Calculated properties

Within HSE06, cubic NaSrZnBi in F-43m is found to have a mean electron effective mass of 0.19 m_e.
Within PBEsol, tetragonal Sr<sub>3</sub>PtO<sub>4</sub> in I4/mmm is found to have a mean electron effective mass of 0.79 m_e.
Within PBEsol, cubic Cs<sub>2</sub>SrCaCl<sub>6</sub> in Fm-3m is found to have a mean electron effective mass of 0.39 m_e.
BaSr3H4N4 in Imm2 was studied in TASK, where its mean electron effective mass equals 0.40 m_e.
triclinic CsGeTeS<sub>2</sub> in P1 was studied in PBEsol (remark: doubtful: two programs disagree under PBEsol), where its mean electron effective mass equals 0.60 m_e.
tetragonal MgWO<sub>4</sub> in I4<sub>1</sub>/a was studied in TASK, where its mean electron effective mass equals 1.61 m_e.
monoclinic SrV<sub>2</sub>O<sub>6</sub> in C2/m was studied in PBEsol (remark: doubtful), where its mean electron effective mass equals 5.25 m_e.
Within r2SCAN, tetragonal ScTaO<sub>4</sub> in I-4m2 is found to have a mean electron effective mass of 0.52 m_e.